We ran DD-r2SCANH on antifluorite lithium oxide (-1.5% biaxial strain in the (110) plane) and found that its theoretical direct band gap is 9.321 eV.
We ran r2SCAN+rVV10 on RbCrSe<sub>2</sub> in R3m and found that its theoretical electronic band gap is 1.1 eV.
We ran WC on Li2MoOF5 in Cm and found that its largest on-site spin moment is 0.569 Bohr magnetons.
When BaCa4Mg in P4/mmm is calculated with DFT-PBEsol, the out-of-plane (c-axis) ρλ product is 20.88 10⁻¹⁶ Ω m².
When Al<sub>7</sub>N<sub>2</sub>P<sub>5</sub> in R3m is calculated with GFN1-xTB (tight binding), the cell volume per atom is 19 Å³ per atom.
We ran DFT (r2SCAN) on RbBaBi in P4/nmm and found that its calculated density is 4.447 g/cm3, its mean NN distance is 3.693 Å, its cell length a is 6.098 Å, its unit-cell edge length c is 8.672 Å and its ⟨d⟩ from the Bi site to its 8 NNs is 3.748 Å.
We ran DFT-PBEsol on NaLi3HfS4 in P-43m and found that its formation enthalpy is -1.3 eV/atom.
We ran MACE-MPA-0 (machine-learned potential) on Ag<sub>2</sub>SI<sub>4</sub> in I4/m (remark: doubtful: it relaxed to a cell whose proportions differ from the given one's by over 8%) and found that its elastic stiffness c44 is 5.51 GPa, its Hill-averaged Poisson ratio is 0.211, its isotropic aggregate V<sub>P</sub> is 1.662 km/s, its aggregate shear-wave velocity V<sub>S</sub> is 1.006 km/s and its Debye temperature from elastic constants is 97.98 K.
We ran SevenNet-l3i5 (machine-learned potential) on Zn<sub>2</sub>Sn<sub>2</sub>AsBiSb<sub>2</sub> in C2 and found that its compression modulus is 41 GPa.
We ran rVV10 on AuPSe<sub>2</sub> in P1 and found that its cell volume per atom is 25 Å³ per atom.
When SrMoF<sub>6</sub> in C2/m (+1.5% biaxial strain in the (100) plane, other dimensions held) is calculated with HSE03, the net spin moment is 0.2 μ_B/atom.
When Heusler Co2MnSb in Fm-3m (at 6 GPa) is calculated with hybrid DFT (HSE06), the theoretical electronic band gap is 0.0 eV.
We ran hybrid DFT (HSE06) on Ge5C in P3m1 and found that its theoretical electronic band gap is 0.0 eV.
When Hf3Zr2S6Se4 in P3m1 is calculated with r2SCAN+D3(BJ), the cell volume per atom is 24 Å³ per atom.
When ZnIn4N4S in R3m is calculated with DFT-PBEsol, the cell volume per atom is 16 Å³ per atom.
When LuCuSn in P6<sub>3</sub>mc is calculated with DFT-PBEsol, the electron-phonon resistivity at 300 K is 17 micro-ohm cm.
We ran hybrid DFT (HSE06) on pseudocubic Si<sub>3</sub>P<sub>4</sub> in P-43m (-0.75% biaxial strain in the (110) plane) and found that its theoretical electronic band gap is 1.0 eV.
When Ge<sub>7</sub>STe<sub>6</sub> in R-3m (on the lattice of Sn7STe6) is calculated with DFT (r2SCAN), the wavenumber of the lowest-lying optical phonon at the Brillouin zone centre (negative if imaginary) is -172.1 1/cm.
When In<sub>2</sub>Ga<sub>3</sub>P<sub>3</sub>TeSe<sub>2</sub> in Pmm2 is calculated with MS0, the cell volume per atom is 25 Å³ per atom.
When Gd<sub>3</sub>ScN in Pm-3m is calculated with hybrid DFT (HSE06) (remark: without LO-TO splitting), the maximum zone-center phonon frequency (no LO-TO splitting) is 240 1/cm.
We ran SevenNet-l3i5 (machine-learned potential) on Sc<sub>6</sub>Se<sub>3</sub>Te<sub>2</sub>O in C2/m and found that its cell volume per atom is 20 Å³ per atom.
We ran SevenNet-0 (machine-learned potential) on TiNiIrSn in I-4m2 and found that its formation enthalpy is -0.5 eV/atom.
We ran hybrid DFT (HSE06) on ordered K<sub>2</sub>S<sub>0.5</sub>Se<sub>0.5</sub> in R-3m and found that its theoretical electronic band gap is 3.2 eV.
We ran r2SCAN+SOC on ordered Ti<sub>0.75</sub>Zr<sub>0.25</sub>Ru in Pmmm and found that its formation enthalpy is -0.8 eV/atom.
We ran DFT-PBEsol on La3LuAg4O4 in I4mm (remark: doubtful: the cell and its end members may not have kept one structure) and found that its alloy formation enthalpy from the P4/nmm parent compounds LaAgO and LuAgO is 7.641 meV atom⁻¹.
When cubic manganese hexafluorozirconate (+1% biaxial strain in the (001) plane) is calculated with PBEsol+U, the largest on-site spin moment is 4.701 Bohr magnetons.
We ran DFT (r2SCAN) on AlTi in Cmme and found that its electron-phonon coupling constant λ is 0.806 and its electron mean free path at room temperature is 3.034 nm.
We ran DFT (r2SCAN) on Au2Ga2S3Se in R3m (remark: doubtful: it includes the strain energy of another functional's geometry) and found that its formation enthalpy is -0.2 eV/atom.
When NaAgTe in P6<sub>3</sub>/mmc is calculated with HSEsol, the theoretical electronic band gap is 1.1 eV.
When Mg<sub>3</sub>Cd<sub>3</sub>Se<sub>5</sub>Te in P3m1 is calculated with hybrid DFT (HSE06), the theoretical electronic band gap is 1.4 eV.
We ran DFT (LDA) on rock-salt CaO in Fm-3m (-1.6% biaxial strain in the (111) plane) and found that its static k value is 14. In experiments on unstrained CaO (Fm-3m), the static permittivity is 11.6.
We ran B3PW91 on ordered Ga<sub>0.25</sub>Al<sub>0.75</sub>As<sub>0.75</sub>Sb<sub>0.25</sub> in P3m1 and found that its theoretical electronic band gap is 1.3 eV.